Computed values

SevenNet-l3i5 (machine-learned potential) predicts that Cd$_3$Cu$_6$Ga$_2$Mg (No. 156) has a ΔH$_f$ of -0.1 eV atom⁻¹.
HSE06 gives Ru$_2$Sn$_3$Ti$_3$ (No. 189) an average DOS within approximately ±0.4 eV of the Fermi level of 0.378 states/eV per atom.
r²SCAN gives Cd$_3$Hg$_2$STe$_4$ (No. 160) (remark: doubtful: the gap is so narrow that the bands may be inverted) a conduction-band effective mass of 0.03 mₑ.
r²SCAN predicts that the (0001) facet of Co$_3$Ti (No. 166) (12.3 Å film) (remark: doubtful) has a surface formation energy of 2.3 J/m^2.
vdW-DF2 predicts that an In-for-Tl substitution (InTl) in AgCl$_6$CrTl$_2$ (No. 12) (1 in 8) has a total spin magnetic moment of the cell of 12 μB and a maximum local spin moment of 2.814 μB.
PBEsol predicts that AuNb$_7$ (No. 123) has an average DOS within approximately ±0.4 eV of the Fermi level of 0.879 states/eV per atom.
HSE06 gives a Zn-for-Al substitution (ZnAl) (site 1 of 2) in Al$_2$Cu$_2$HfPd$_2$Zr (No. 115) (1 in 8) an average DOS within approximately ±0.4 eV of the Fermi level of 0.347 states/eV per atom.
r2SCAN+D3(BJ)-ATM gives a Se-for-O substitution (SeO) (site 3 of 3) in brownmillerite-type dicalcium aluminate (1 in 20) a ΔE$_{sub}$ of 4.8 eV.